Calculated properties

rhombohedral Hg4SrBiAs (No. 160), SL with (m, n) = (1, 1) by PET-OMAD-S (machine-learned potential) → formation energy -0.22 eV/atom
trigonal MnSeS (No. 164), SL with (m, n) = (2, 2) by r²SCAN+rVV10 → formation energy -0.77 eV/atom
rhombohedral CaPdAlSi (No. 160) by r²SCAN → formation energy -0.62 eV/atom
L10 CoNi, SL with (m, n) = (1, 1) by GW (G₀W₀@PBEsol) → DOS within ~0.4 eV of E_F 1.073 states/eV per atom, spin polarization P close to the Fermi level -69.60 %
orthorhombic Mn2CoNiSi2 (No. 26), SL with (m, n) = (1, 1) by PET-OMat-S (machine-learned potential) → Debye temperature derived from elastic moduli 519.2 K
tetragonal MoAs (No. 109) by PBEsol+DMFT → maximum long-time d-shell magnetic moment in the paramagnetic phase 0.119 μB, maximum equal-time d-shell moment 1.756 μB, quasiparticle mass enhancement factor m*/m_b 1.142
orthorhombic W4B3C3 (No. 38), SL with (m, n) = (1, 1) by r²SCAN → formation energy 0.32 eV/atom
monoclinic Ba2MgCu3Sb2P2 (No. 6), SL with (m, n) = (2, 2) by PET-OMAD-S (machine-learned potential) → formation energy -0.57 eV/atom
monoclinic VCoSiGe (No. 11), SL with (m, n) = (2, 2) by HISS → DOS within ~0.4 eV of E_F 0.295 states/eV per atom
Sr3Zn (P4/mmm) by r²SCAN → unit-cell parameter a 4.001 angstrom, unit-cell edge length c 10.45 angstrom, crystal density 3.256 g cm⁻³, average nearest-neighbor distance 3.538 angstrom, average distance from Sr to its 12 nearest neighbors 4.004 angstrom
Ga4Se4TeS (Imm2), 1 + 1 superlattice by PBEsol → polycrystalline longitudinal elastic wave velocity v_l 3.173 km/s, transverse sound velocity v_t of the polycrystalline aggregate 1.839 km/s, Debye temperature derived from elastic moduli 200.4 K
tetragonal MnCoFe2 (No. 123), SL with (m, n) = (2, 2) by PBEsol+DMFT → maximum long-time d-shell magnetic moment in the paramagnetic phase 2.212 μB, maximum equal-time d-shell moment 2.589 μB
monoclinic Mo2SiP (No. 14), SL with (m, n) = (2, 2) by rMS-RPBEl (remark: doubtful: the average over energy may be far from the value at the Fermi level itself, and can even change the other way) → DOS within ~0.4 eV of E_F 0.512 states/eV per atom
orthorhombic MoNi3Cu2Pd2 (No. 25), SL with (m, n) = (1, 1) by HISS → DOS within ~0.4 eV of E_F 0.512 states/eV per atom
trigonal BaInSnH (No. 156) by TASK → electron effective mass m* 0.05 m_e
cubic Cs2RuI6 (No. 225) by PBEsol → DOS within ~0.4 eV of E_F 0.843 states/eV per atom, spin polarization P close to the Fermi level -42.17 %, largest on-site spin moment 1.251 μB
hexagonal CaMgSbH (No. 187) by r²SCAN → electron effective mass m* 0.28 m_e
TaTiCo6 (P4/nmm), 2 + 2 superlattice by MACE-MPA-0 (machine-learned potential) → bulk modulus K 194 GPa
SrCeN2 (R-3m) by LDA (remark: doubtful: it includes the strain energy of another functional's geometry) → formation energy -1.46 eV/atom
tetragonal PtPdSi (No. 129) by PBEsol → formation energy -0.68 eV/atom
cubic BaNbO3 by BEEF-vdW → formation energy -2.93 eV/atom
tetragonal BaAg2Sb2 (No. 139) by r²SCAN → formation energy -0.56 eV/atom
tetragonal ordered Cr2As0.5P0.5 (No. 123), SL with (m, n) = (1, 1) by PBEsol+SOC (remark: not the ground state) → total magnetic moment per atom 1.19 Bohr magnetons per atom
orthorhombic Au3InBiSb (No. 65), SL with (m, n) = (1, 1) by SevenNet-0 (machine-learned potential) → cell volume per atom 25.2 A^3/atom